First-principles data

Compound & Symmetry & System & Theory & Remark & Surface energy [J/m2] & experimental value \\
\hline
hcp zinc & - & (0001) facet, 12.4 Å film & PBEsol & doubtful: it includes the strain energy of another functional's geometry & 0.68 & surface energy = 0.575 J/m² (hcp, single crystal, (0001) face, cleavage) \\
monoclinic nickel diphosphide & C2/c & (001) facet, 14.5 Å film & PBEsol & - & 1.83 & - \\
anti-CdI2-type tantalum hemicarbide & - & (10-10) facet, 5.4 Å film & optB86b-vdW & doubtful: it includes the strain energy of another functional's geometry & 3.87 & - \\
CdMg2O4Zn & P4mm & (110) facet, 11.0 Å film & PBEsol & - & 0.62 & - \\